Simulation summary

## Ti5C4O (R-3m), P substituting for C (site 1 of 2), 1 in 16
r2SCAN results
substitutional energy: 1.67 eV

## alpha-TeO2 (P41212), Cd substituting for Te, 1 in 16
HSE06 results
remark: doubtful: it includes the strain energy of another functional's geometry
substitutional energy: 2.99 eV

## Ba-Sr-Ca compound BaSr2Ca3 (P4/mmm, No. 123), magnesium on the strontium site, 1 out of 8
PBEsol results
substitutional energy: 0.08 eV

## TaMo3S4Se4 (P1), Te substituting for Se (site 3 of 4), 1 in 8
LDA results
remark: doubtful: it includes the strain energy of another functional's geometry
substitutional energy: 0.72 eV

## strontium metasilicate (SrSiO3) (Pm-3m, No. 221), barium on the strontium site, 1 out of 8
PBEsol results
substitutional energy: 1.24 eV

## strontium lanthanum rhodium nitride (SrLaRh2N2) (P-4m2, No. 115), phosphorus on the nitrogen site, 1 out of 8
MACE-MPA-0 (machine-learned potential) results
substitutional energy: -0.02 eV

## Ga7P6As (R3m, No. 160), germanium on the gallium site (site 6 of 7), 1 out of 21
PBEsol results
remark: doubtful: it relaxed to a cell whose proportions differ from the given one's by over 8%
substitutional energy: 1.57 eV

## Zr-Ag-Zn compound Zr3AgZn2 (P4/mmm, No. 123), hafnium on the zirconium site (13-fold site), 1 out of 12
PET-OMat-S (machine-learned potential) results
substitutional energy: 0.16 eV

## Hg2Cd2S3Se (Pm, No. 6), chlorine on the selenium site, 1 out of 4
r2SCAN results
substitutional energy: -0.19 eV

## Ba3SrPt2O9 (P-3m1), K substituting for Ba (9-fold site), 1 in 6
BEEF-vdW results
remark: doubtful: it includes the strain energy of another functional's geometry
substitutional energy: 3.81 eV

## Sr-Cu-Bi compound SrCuBi (P-6m2, No. 187), antimony on the bismuth site, 1 out of 8
r2SCAN results
substitutional energy: -0.58 eV

## fergusonite yttrium niobate (C2/c, No. 15), ruthenium on the niobium site, 1 out of 4
PBEsol results
substitutional energy: 7.59 eV

## Ag2TeSe4 (Pbam, No. 55), antimony on the selenium site (2-fold site), 1 out of 16
r2SCAN results
remark: doubtful: the cells may differ in a second way, such as a distortion that only some of them made, so their differences needn't come from the stated change
substitutional energy: -0.44 eV

## Al7P2As3Sb2 (R3m, No. 160), silicon on the phosphorus site (site 2 of 2), 1 out of 8
MACE-MPA-0 (machine-learned potential) results
substitutional energy: 1.63 eV

## beta1-AlCu3, antimony on the aluminum site, 1 out of 8
WC results
remark: doubtful: it includes the strain energy of another functional's geometry
substitutional energy: 1.68 eV

## BaLi2SiSSe3 (Cm, No. 8), bromine on the selenium site (site 1 of 2), 1 out of 12
AM05 results
remark: doubtful: it includes the strain energy of another functional's geometry
substitutional energy: 1.12 eV